* polar orthorhombic ZrO₂ (Pca21) with clustered Ge dopants on 12.5% of the cation sites, stress-free conditions, Zr₂₈Ge₄O₆₄ computational cell, concerted polarization reversal of the whole cell via the tetragonal state: r2SCAN+rVV10 mean displacement of the anion sublattice relative to the cation sublattice 0.400 Å, effective charge of an anion over its travel -1.92 e
* polar orthorhombic (Pca21) ZrO₂ with Mg on 3.12% of the cation sites and compensating vacancies on 1.56% of the O sites, (001)-oriented film at +1% epitaxial strain, biaxial, one Zr₃₁MgO₆₃ special quasirandom structure, uniform switching through the t-phase: r2SCAN+rVV10 mean displacement of the anion sublattice relative to the cation sublattice 0.518 Å, effective charge of an anion over its travel -1.93 e